Computed values

## Cu2CdSiSe4 in No. 121
LDA results
remark: without LO-TO splitting
highest zone-center phonon: 409 cm-1

## AgAlSSe in No. 6
rVV10 results
remark: without LO-TO splitting
highest zone-center phonon: 451 cm-1

## Sc3SbBi2 in No. 164
MACE-MPA-0 (machine-learned potential) results
remark: without LO-TO splitting
highest zone-center phonon: 208 cm-1

## Sr2Ir2AlSi in P4mm, -1.5% biaxial strain in the (001) plane
HSE06 results
remark: without LO-TO splitting
highest zone-center phonon: 380 cm-1

## ZnBiBr in No. 63, on the lattice of ZnBiI
LDA results
remark: without LO-TO splitting
highest zone-center phonon: 197 cm-1

## tetragonal MoGe2
PBEsol results
remark: without LO-TO splitting
highest zone-center phonon: 268 cm-1

## AlPO4 in P21, -2.4% biaxial strain in the (001) plane
PBEsol results
remark: without LO-TO splitting
highest zone-center phonon: 1241 cm-1

## MgMoN2 in P63/mmc, -0.8% uniaxial strain along [11-20]
r2SCAN results
remark: without LO-TO splitting
highest zone-center phonon: 798 cm-1

## PbZnSeTe in No. 9
LDA results
remark: without LO-TO splitting
highest zone-center phonon: 218 cm-1

## Cd3Zn5S5Se3 in No. 156
PET-OMat-S+D3(BJ) (machine-learned potential) results
remark: without LO-TO splitting
highest zone-center phonon: 333 cm-1

## TaNbCu3Ru3 in No. 99
PBEsol results
remark: without LO-TO splitting
highest zone-center phonon: 244 cm-1

## Rb4AuI3 in No. 65, at 4 GPa
r²SCAN+D4 results
remark: without LO-TO splitting
highest zone-center phonon: 135 cm-1

## pyrophyllite dehydroxylate (Al2Si4O11), +1.5% biaxial strain in the (001) plane
r²SCAN+D3(BJ) results
remark: without LO-TO splitting
highest zone-center phonon: 1114 cm-1

## CaRhGe3 in I4mm
PBEsol results
remark: without LO-TO splitting
highest zone-center phonon: 260 cm-1

## InAl7N5AsP2 in No. 6, +1% uniaxial strain along [010]
r2SCAN results
remark: without LO-TO splitting
highest zone-center phonon: 727 cm-1

## LiMgIrSn in No. 216
HSE06 results
remark: without LO-TO splitting
highest zone-center phonon: 370 cm-1